GGA-PBEsol gives trigonal CaSi2Ge2 in #164 a mass density of 3.873 g/cm³, an average nearest-neighbour interatomic distance of 2.580 Å, a lattice constant a of 4.325 Å, a c-axis lattice parameter of 6.393 Å and a mean bond length between the Si site and its 4 nearest neighbours of 2.519 Å.

GGA-PBEsol predicts that A15 V3Au in Pm-3n has a mass density of 10.45 g/cm³, an average nearest-neighbour interatomic distance of 2.475 Å, a lattice constant a of 4.808 Å and a mean bond length between the Au site and its 12 nearest neighbours of 2.688 Å. In the lab, it shows a = 4.88 Å (A15).

GGA-PBEsol gives tetragonal ordered K0.5Na0.5F in #123 a mass density of 2.589 g/cm³, an average nearest-neighbour interatomic distance of 2.520 Å, an average nearest-neighbor distance around Na (CN = 6) of 2.522 Å and an average nearest-neighbor distance around K (CN = 6) of 2.522 Å.

GGA-PBEsol predicts that tetragonal ordered InSb0.5As0.5 in #115 has a mass density of 5.638 g/cm³, an average nearest-neighbour interatomic distance of 2.703 Å, an average nearest-neighbor distance around As (CN = 4) of 2.672 Å and an average nearest-neighbor distance around Sb (CN = 4) of 2.794 Å.

GGA-PBEsol gives tetragonal GaBAs2 in #115 a mass density of 5.363 g/cm³, an average nearest-neighbour interatomic distance of 2.210 Å, an average nearest-neighbor distance around Ga (CN = 4) of 2.388 Å and an average nearest-neighbor distance around B (CN = 4) of 2.150 Å.

GGA-PBEsol predicts that orthorhombic SnHfO4 in #65 has a mass density of 8.118 g/cm³, an average nearest-neighbour interatomic distance of 2.073 Å, a lattice constant a of 6.772 Å, a unit cell dimension b of 6.824 Å, a c-axis lattice parameter of 3.197 Å and a mean bond length between the Hf site and its 6 nearest neighbours of 2.072 Å.

GGA-PBEsol predicts that rhombohedral NaInO2 in #166 has a mass density of 5.680 g/cm³, an average nearest-neighbour interatomic distance of 2.263 Å, a lattice constant a of 3.239 Å, a c-axis lattice parameter of 16.39 Å and a mean bond length between the In site and its 6 nearest neighbours of 2.204 Å. Experiment gives NaInO2 (R-3m) a = 3.235, c = 16.35 Å (CsCl2I type).

GGA-PBEsol gives cubic AlP (under biaxial strain of -1% in the (001) plane) a mass density of 2.367 g/cm³, an average nearest-neighbour interatomic distance of 2.364 Å, a smallest first-neighbour distance of phosphorus of 2.364 Å, a maximum distance from P to its first-shell neighbors of 2.364 Å and a strain perpendicular to the (001) plane of 1.025 %. Experimentally, unstrained AlP (cubic, F-43m) has a density of 2.4 g/cm³ (300 K).